When $\mathrm{Mo_{Si}}$ in 4H-SiC (space group P6$_3$mc) (4H polytype, charge 0, spin 1, on the quasi-cubic site of Si, about C3v symmetry, nucleus: Mo with 4 C at 2.02 to 2.07 Å, part of the defect and with the most spin) is calculated with DD-PBE0 on HSE06 geometries (remark: not checked against measurements), the ⁹⁵Mo nuclear quadrupole coupling constant is -0.89 MHz. We ran PBEsol on HSE06 geometries on $\mathrm{Mo_{In}}$ in cubic In$_2$O$_3$ (charge +1, spin 1, on the In site with 6 O at a mean 2.19 Å, about C2 symmetry, nucleus: Mo with 6 O at 2.01 to 2.16 Å, part of the defect and with the most spin) (remark: not checked against measurements) and found that its ⁹⁵Mo nuclear quadrupole coupling constant is 6.50 MHz. We ran PBEsol on HSE06 geometries on Mo on Al's site in alpha-Al2O3 (space group R-3c) (charge -1, spin 1, about C3 symmetry, nucleus: Mo with 6 O at 2.10 to 2.12 Å, part of the defect and with the most spin) (remark: not checked against measurements) and found that its ⁹⁵Mo nuclear quadrupole coupling constant is 6.74 MHz.